Calculations on Gd₂YMg₃Pd₂Au (Amm2) with r2SCAN yield a theoretical E_gap of 0.00 eV.